With rev-vdW-DF2//r2SCAN+rVV10, we obtain for a neutral P atom on N's site in GaN(0001):H (H on three top atoms in four, 1.05 nm² cell) (remark: r2SCAN+rVV10 missed its lab check) a ΔE_seg from layer 6 to layer 2, negative when the atom prefers layer 2 of -1.07 eV.

Calculations on a neutral S atom on Si's site in Si(110) surface with Cl termination (1.25 nm² cell) with r2SCAN+rVV10 (remark: this method missed its lab check; includes a rearrangement of the surface; includes the strain of a crowded layer) yield a ΔE_seg from layer 6 to layer 2, negative when the atom prefers layer 2 of -0.12 eV, a layer-6-to-layer-4 segregation energy, negative values favour segregation of -0.02 eV and an energy of segregation from the sixth to the first atomic layer, with the Cl on the top-layer site released as ½ Cl2 gas (negative if favourable) of -0.28 eV.